Calculated properties

When an O atom (bonded to 2 In and 1 Zn; 3.17 Å from the defect) at interstitial H (charge +1; as a hydroxyl; nearest metals Zn at 2.5 Å, In at 2.6 Å, Ga at 2.9 Å, Zn at 2.9 Å and Zn at 3.1 Å) in amorphous InGaZnO4 (cooled at 3 K/ps) is calculated with r2SCAN meta-GGA (remark: such values missed their lab check; a learned potential made the glass; includes a lasting rearrangement of the glass), the C_Q (e²qQ/h) of ¹⁷O is 4.71 MHz and the EFG asymmetry parameter η is 0.26.